{"compound": "BeCaSi2Sb4", "space_group": "I-4", "method": "DFT-r2SCAN", "volume [Å3/atom]": 29.6}
{"compound": "Rb-In compound RbIn4", "space_group": "I4/mmm", "method": "DFT-r2SCAN", "volume [Å3/atom]": 31.1}
{"compound": "Mn-Sn compound MnSn2", "space_group": "I4/mcm", "method": "PBEsol+DMFT at 600 K with a fixed double counting, paramagnetic", "gap in the paramagnetic DMFT spectral function [eV]": 0.0, "largest equal-time local moment along one axis in DMFT [μ_B]": 3.22, "largest PM-state long-lived site magnetic moment along one axis calculated with DMFT [μ_B]": 2.90}
{"compound": "In2O5P", "space_group": "C2/m", "method": "DFT-r2SCAN", "r2SCAN electronic dielectric constant": 3.83}